DFT results

We ran rev-vdW-DF2//r2SCAN+rVV10 on the reaction Ru(dmbd)(CO)3 → Ru(dmbd)(CO)2* + CO* (Ru(dmbd)(CO)3 = tricarbonyl(2,3-dimethylbutadiene)ruthenium) at a full inhibitor layer of (dimethylamino)trimethylsilane (bound by SiMe3(NMe2) → SiC5H14N* + ½ H2; 1.9 per nm²), less one molecule per cell, on Ru(0001) (clean surface) (simulation cell cross-section 1.57 nm²) (remark: not checked against measurements) and found that its energy change of reaction from isolated reactants to adsorbed products is -3.93 eV.
We ran rev-vdW-DF2//r2SCAN+rVV10 on the reaction Mo(PhEt)2 → C16H19Mo* + H* (by C-H scission; Mo(PhEt)2 = bis(ethylbenzene)molybdenum) on bare Mo(110) (1.12 nm² cell) (remark: not checked against measurements; a structure isn't fully relaxed) and found that its annealed-surface reaction energy, separated reactants to adsorbed products is -4.47 eV.